Hf<sub>2</sub>TiC<sub>2</sub>N (P3m1, no. 156) was studied in PET-MAD-S 1.6 (machine-learned potential) (remark: without LO-TO splitting), where its top zone-centre optical mode equals 667 cm^-1. Within GGA-PBEsol, ordered K<sub>0.4</sub>Na<sub>0.6</sub>Cl (I4/mmm, no. 139) (remark: without LO-TO splitting) is found to have a top zone-centre optical mode of 231 cm^-1. La3Au4 (R-3) was studied in SevenNet-0 (machine-learned potential) (remark: without LO-TO splitting), where its top zone-centre optical mode equals 102 cm^-1. Cd<sub>3</sub>MgZn<sub>2</sub>O<sub>6</sub> (P31m, no. 157) (+0.5% uniaxial strain along [11-20]) was studied in GGA-PBEsol (remark: without LO-TO splitting), where its top zone-centre optical mode equals 540 cm^-1. Within PET-OMat-S (machine-learned potential), MgCuF<sub>4</sub> (Cmmm, no. 65) (remark: without LO-TO splitting) is found to have a top zone-centre optical mode of 501 cm^-1. Within GGA-PBEsol, Sn<sub>3</sub>SeTe<sub>2</sub> (P-3m1, no. 164) (at 4 GPa) (remark: without LO-TO splitting) is found to have a top zone-centre optical mode of 156 cm^-1. Within GGA-PBEsol, ordered Ge<sub>0.5</sub>Si<sub>0.5</sub>C (R3m, no. 160) (remark: without LO-TO splitting) is found to have a top zone-centre optical mode of 803 cm^-1. Within GGA-PBE, AlBN2 (P3m1) (-2.4% biaxial strain in the (0001) plane) (remark: without LO-TO splitting) is found to have a top zone-centre optical mode of 1009 cm^-1.